Computed values

Within rev-vdW-DF2, the band of the Si-Si stretch of Si bonded to three Cl and Si (mixed with the symmetric Si-Cl stretch of Cl bonded to Si; one mode per cell) at the reacting site after the step O-SiMe3* + Si2Cl6 → O-Si(SiCl3)Cl2* + SiMe3Cl (earlier: SiMe3(NMe2) binds at O-H and loses NMe2 as HNMe2; SiCl3 = trichlorosilyl) on Q³ α-cristobalite SiO2(101) surface (4.9 SiOH nm⁻²) (1.6 nm² cell) (remark: the product may have lower forms) is found to have a mean internuclear distance r of the bonds taking part in the stretch of 2.336 angstrom.